Calculated properties

Compound & Symmetry & System & Theory & Result \\
\hline
Co2Pt3PdSi3 & #38 & - & DFT-PBEsol & longest distance from Pd to its first shell of neighbours 2.372 Å \\
ZrPdS4 & #10 & +2.4% biaxial strain in the (100) plane & rVV10 & longest distance from Pd to its first shell of neighbours 2.499 Å; strain normal to the (100) plane -2.659 % \\
Ti3PdSi4 & #6 & +1% biaxial strain in the (001) plane & DFT (r2SCAN) & longest distance from Pd to its first shell of neighbours 2.854 Å; strain normal to the (001) plane -1.445 % \\
Co2Pd & Immm & +3% biaxial strain in the (001) plane & DFT-PBEsol & longest distance from Pd to its first shell of neighbours 2.667 Å; strain normal to the (001) plane -2.681 % \\
CoPd2NiGe4 & #6 & -1% biaxial strain in the (001) plane & DFT-PBE & longest distance from Pd to its first shell of neighbours 2.944 Å; strain normal to the (001) plane 1.068 % \\
Co3Pd & #44 & -3.6% biaxial strain in the (010) plane & DFT-PBEsol & longest distance from Pd to its first shell of neighbours 2.568 Å; strain normal to the (010) plane 2.275 % \\
CoPtPdZn & #25 & -2% biaxial strain in the (100) plane & DFT-PBE & longest distance from Pd to its first shell of neighbours 2.837 Å; strain normal to the (100) plane 1.860 % \\
CoPd3Ni2 & Amm2 & +3% biaxial strain in the (001) plane & DFT-PBEsol & longest distance from Pd to its first shell of neighbours 2.724 Å; strain normal to the (001) plane -2.663 % \\